First-principles data

Crystal & Symmetry & Case & Theory & Remark & Result \\
\hline
wurtzite BeO & P63mc, no. 186 & Cu diffusing interstitially, path: the lowest for long-range travel within one plane, charge 0 & DFT (PBEsol) & a rival form or path lies close; not checked against measurements & migration volume ΔV_m = ∂E_m/∂P 1.3 Å^3 \\
rhombohedral AlLaO3 & - & Zn diffusing interstitially, path: the lowest for long-range travel, charge +2 & r2SCAN meta-GGA & rough, as the host's stress is far from linear; not checked against measurements & migration volume ΔV_m = ∂E_m/∂P 3.7 Å^3; rate of change of the diffusion barrier with equibiaxial tensile strain in the (001) plane -227 meV/%; minimum strain derivative of the migration barrier over orientations, uniaxial stress along [100] (tensile strain positive) -323 meV/%; maximum strain derivative of the migration barrier over orientations, uniaxial stress along [100] (tensile strain positive) 85 meV/% \\
alpha-quartz GeO2 & - & Fe diffusing interstitially, path: the lowest for long-range travel along one line, charge +2 & DFT (PBEsol) & a rival form or path lies close; not checked against measurements & migration volume ΔV_m = ∂E_m/∂P 6.0 Å^3 \\
alpha-CaF2 & - & Zn diffusing interstitially, path: the lowest for long-range travel, charge +2 & r2SCAN meta-GGA & a rival form or path lies close; not checked against measurements & migration volume ΔV_m = ∂E_m/∂P 11.9 Å^3; lowest slope of migration energy vs. tensile biaxial strain in the (001) plane among hop orientations -117 meV/%; dE_m/dε for in-plane biaxial strain, (001) plane (ε > 0 in tension, max. over orientations) -85 meV/%; minimum strain derivative of the migration barrier over orientations, uniaxial stress along [110] (tensile strain positive) -51 meV/%; maximum strain derivative of the migration barrier over orientations, uniaxial stress along [110] (tensile strain positive) 6 meV/% \\
theta-Al2O3 & C2/m, no. 12 & Pd diffusing interstitially, path: the lowest for long-range travel along one line, charge +2 & HSE06 hybrid DFT & a rival form or path lies close; not checked against measurements & migration volume ΔV_m = ∂E_m/∂P 4.2 Å^3; rate of change of the diffusion barrier with equibiaxial tensile strain in the (001) plane -278 meV/%; strain coefficient of the migration energy under uniaxial tension along [100] -95 meV/% \\
sinoite (Si2N2O) & - & Ni diffusing interstitially, path: the lowest for long-range travel along one line, charge 0 & r2SCAN meta-GGA & a rival form or path lies close; not checked against measurements & migration volume ΔV_m = ∂E_m/∂P 4.0 Å^3; rate of change of the diffusion barrier with equibiaxial tensile strain in the (001) plane -42 meV/%; strain coefficient of the migration energy under uniaxial tension along [100] -2 meV/% \\
C-type Y2O3 & - & Cl diffusing interstitially, path: the lowest for long-range travel, charge +1 & HSE06 hybrid DFT & a rival form or path lies close; not checked against measurements & migration volume ΔV_m = ∂E_m/∂P -1.7 Å^3; lowest slope of migration energy vs. tensile biaxial strain in the (001) plane among hop orientations -15 meV/%; dE_m/dε for in-plane biaxial strain, (001) plane (ε > 0 in tension, max. over orientations) 54 meV/%; minimum strain derivative of the migration barrier over orientations, uniaxial stress along [110] (tensile strain positive) -31 meV/%; maximum strain derivative of the migration barrier over orientations, uniaxial stress along [110] (tensile strain positive) 65 meV/% \\
body-centered cubic W & - & vacancy-assisted diffusion of substitutional Pt on W sites, path: the lowest for long-range travel & DFT (PBEsol) & this method missed its lab check & migration volume ΔV_m = ∂E_m/∂P 1.0 Å^3; lowest slope of migration energy vs. tensile biaxial strain in the (110) plane among hop orientations -78 meV/%; dE_m/dε for in-plane biaxial strain, (110) plane (ε > 0 in tension, max. over orientations) 49 meV/%; minimum strain derivative of the migration barrier over orientations, uniaxial stress along [100] (tensile strain positive) -15 meV/%; maximum strain derivative of the migration barrier over orientations, uniaxial stress along [100] (tensile strain positive) 4 meV/% \\
zinc-blende GaP & - & Au diffusing interstitially, path: the lowest for long-range travel, charge -1 & DFT (PBEsol) & a rival form or path lies close; not checked against measurements & migration volume ΔV_m = ∂E_m/∂P -1.2 Å^3; lowest slope of migration energy vs. tensile biaxial strain in the (001) plane among hop orientations -25 meV/%; dE_m/dε for in-plane biaxial strain, (001) plane (ε > 0 in tension, max. over orientations) 60 meV/%; minimum strain derivative of the migration barrier over orientations, uniaxial stress along [110] (tensile strain positive) -37 meV/%; maximum strain derivative of the migration barrier over orientations, uniaxial stress along [110] (tensile strain positive) 72 meV/% \\
cubic GaAs & - & N diffusing interstitially, path: the lowest for long-range travel, charge -1 & r2SCAN meta-GGA & this method missed its lab check & migration volume ΔV_m = ∂E_m/∂P 3.1 Å^3; lowest slope of migration energy vs. tensile biaxial strain in the (001) plane among hop orientations -33 meV/%; dE_m/dε for in-plane biaxial strain, (001) plane (ε > 0 in tension, max. over orientations) 18 meV/%; minimum strain derivative of the migration barrier over orientations, uniaxial stress along [110] (tensile strain positive) -35 meV/%; maximum strain derivative of the migration barrier over orientations, uniaxial stress along [110] (tensile strain positive) 53 meV/% \\